•N≡Ga3 dangling bond with an added H, near the interface of Si3N4 on GaN(1-100), at a depth of 0.8 Å in the GaN from interface 1 | DFT (r2SCAN) (remark: one site in one model; this method missed its lab check) | N-H bond length (charge state 0): 1.022 Å | harmonic N-H stretch wavenumber (charge state 0): 3411 cm-1 | anharmonic N-H stretch wavenumber (charge state 0): 3260 cm-1 | harmonic N-D stretch wavenumber (charge state 0): 2492 cm-1 | anharmonic N-D stretch wavenumber (charge state 0): 2411 cm-1
As dangling bond backed by one each of As, Ga and In, with a NH2 group added, near the interface of Al2O3 on As-terminated In0.5Ga0.5As(001), site in In0.5Ga0.5As, distance to interface 2 = 1.3 Å, lower (001) face with As termination, next to Al2O3 | DFT (r2SCAN) (remark: one site in one model; the passivant also bonds to other atoms; its depth differs with its charge; this method missed its lab check) | N-H bond length (charge state 0): 1.033 Å | harmonic N-H stretch wavenumber (charge state 0): 3178 cm-1 | anharmonic N-H stretch wavenumber (charge state 0): 2938 cm-1 | harmonic N-D stretch wavenumber (charge state 0): 2322 cm-1 | anharmonic N-D stretch wavenumber (charge state 0): 2195 cm-1